Simulation summary

BiAlCa<sub>2</sub>O<sub>6</sub> in P2<sub>1</sub>/c, substitutional antimony impurity at the bismuth site, 1 in 4
functional: mBJ
theoretical widest gap near the Fermi level: 3.003 eV
theoretical gap between filled and empty levels: 3.003 eV